[RPBE//r²SCAN+rVV10] fluorinated wurtzite ZnO (10-10) surface with an F coverage of 11.9 nm⁻², ligand transfer F* + CH3COCl → Cl* + CH3COF, which hands Cl to a top Zn atom (originally bonded to 4 F and 1 O), 1.34 nm² supercell (remark: not checked against measurements; the surface is metastable, as it has a lower form): energy of the most strongly bound state found relative to the separated reactants = -0.26 eV, reaction energy from the deepest bound state found to the separated products = -0.27 eV
[ωB97M-V//r²SCAN+rVV10] LiF surface with (100) orientation, ligand transfer F* + ZrCl4 → Cl* + ZrFCl3, which hands Cl to a top Li atom (originally bonded to 5 F), 1.18 nm² supercell (remark: not checked against measurements): energy of the most strongly bound state found relative to the separated reactants = -1.21 eV, reaction energy from the deepest bound state found to the separated products = 1.24 eV
[ωB97M-V//r²SCAN+rVV10] (100) surface of HfF₄ with one extra HfF₄ unit, ligand transfer F* + SiHCl(CH3)2 → Cl* + SiHF(CH3)2, which hands Cl to the added Hf atom (originally bonded to 6 F), 1.52 nm² supercell (remark: not checked against measurements): energy of the most strongly bound state found relative to the separated reactants = -1.28 eV, reaction energy from the deepest bound state found to the separated products = 1.14 eV
[HSE06-D3(BJ)//r²SCAN+rVV10] fluorinated α-Al2O3(0001), with 10.2 F per nm², ligand transfer F* + SiHCl(CH3)2 → H* + SiFCl(CH3)2, which hands H to a top Al atom (originally bonded to 2 O and 2 F), 1.37 nm² cell (remark: not checked against measurements; the starting site has a lower form): energy of the most strongly bound state found relative to the separated reactants = -0.60 eV, reaction energy from the deepest bound state found to the separated products = 0.87 eV
[ωB97M-V//r²SCAN+rVV10] fivefold site of GaF₃(01-12), ligand transfer F* + SOCl2 → Cl* + SOFCl, which hands Cl to a top Ga atom (originally bonded to 5 F), 2.01 nm² supercell (remark: not checked against measurements): energy of the most strongly bound state found relative to the separated reactants = -1.78 eV
[rev-vdW-DF2//r²SCAN+rVV10] six-coordinated surface site of ScF₃(100), ligand transfer F* + AlCl(CH3)2 → CH3* + AlFCl(CH3), which hands CH3 to a top Sc atom (originally bonded to 6 F), 1.62 nm² supercell (remark: not checked against measurements): energy of the most strongly bound state found relative to the separated reactants = -2.09 eV, reaction energy from the deepest bound state found to the separated products = 2.80 eV
[RPBE//r²SCAN+rVV10] amorphous HfOF2, ligand transfer F* + BCl3 → Cl* + BFCl2, which hands Cl to a top Hf atom (originally bonded to 6 F), 1.39 nm² cell (remark: not checked against measurements; one site of one small amorphous model): energy of the most strongly bound state found relative to the separated reactants = -0.02 eV, reaction energy from the deepest bound state found to the separated products = -0.22 eV
[r²SCAN+rVV10] GaN(0001) with 3 F per 4 outermost Ga atoms, ligand transfer F* + Si(CH3)4 → CH3* + SiF(CH3)3, which hands CH3 to a top Ga atom (originally bonded to 3 N and 3 F), 1.40 nm² supercell (remark: not checked against measurements; the polar slab has an unscreened field): energy of the most strongly bound state found relative to the separated reactants = -2.15 eV
[ωB97M-V//r²SCAN+rVV10] BaF₂ surface with (111) orientation, ligand transfer F* + BCl3 → Cl* + BFCl2, which hands Cl to a top Ba atom (originally bonded to 7 F), 1.48 nm² supercell (remark: not checked against measurements): energy of the most strongly bound state found relative to the separated reactants = -2.48 eV, reaction energy from the deepest bound state found to the separated products = 1.54 eV
[HSE06-D3(BJ)//r²SCAN+rVV10] ZnF₂ surface with (110) orientation, ligand transfer F* + AlCl(CH3)2 → CH3* + AlFCl(CH3), which hands CH3 to a top Zn atom (originally bonded to 5 F), 1.65 nm² supercell (remark: not checked against measurements): energy of the most strongly bound state found relative to the separated reactants = -2.42 eV, reaction energy from the deepest bound state found to the separated products = 2.74 eV
[HSE06-D3(BJ)//r²SCAN+rVV10] LaF₃ surface with (0001) orientation, ligand transfer F* + HCl → Cl* + HF, which hands Cl to a top La atom (originally bonded to 9 F), 1.33 nm² supercell (remark: not checked against measurements): energy of the most strongly bound state found relative to the separated reactants = -1.05 eV, reaction energy from the deepest bound state found to the separated products = 0.75 eV
[r²SCAN+rVV10] m-HfO₂(-111) fluorinated to 18.3 F per nm², ligand transfer F* + TiCl4 → Cl* + TiFCl3, which hands Cl to a top Hf atom (originally bonded to 5 F and 3 O; already with 1 Cl in place of as many F), 1.31 nm² supercell (remark: not checked against measurements; the starting surface has a lower form; the surface is metastable, as it has a lower form): energy of the most strongly bound state found relative to the separated reactants = -1.15 eV
[RPBE//r²SCAN+rVV10] fluorinated (110) face of rutile-phase SnO₂ carrying 9.3 fluorine atoms per square nanometer, ligand transfer F* + TiCl4 → Cl* + TiFCl3, which hands Cl to a top Sn atom (originally bonded to 5 O and 1 F), 1.29 nm² supercell (remark: not checked against measurements; its electronic state is in doubt; sensitive to the slab's thickness): energy of the most strongly bound state found relative to the separated reactants = 0.23 eV, reaction energy from the deepest bound state found to the separated products = -0.56 eV
[rev-vdW-DF2//r²SCAN+rVV10] m-ZrO₂(-111) fluorinated to 18.0 F per nm², ligand transfer F* + AlCl2(CH3) → Cl* + AlFCl(CH3), which hands Cl to a top Zr atom (originally bonded to 5 F and 3 O), 1.33 nm² supercell (remark: not checked against measurements; the starting site has a lower form; the surface is metastable, as it has a lower form): energy of the most strongly bound state found relative to the separated reactants = -1.44 eV, reaction energy from the deepest bound state found to the separated products = 1.57 eV
[rev-vdW-DF2//r²SCAN+rVV10] α-AlF3(01-12) at its fivefold site, ligand transfer F* + SiCl2(CH3)2 → Cl* + SiFCl(CH3)2, which hands Cl to a top Al atom (originally bonded to 5 F), 1.92 nm² cell (remark: not checked against measurements): energy of the most strongly bound state found relative to the separated reactants = -1.44 eV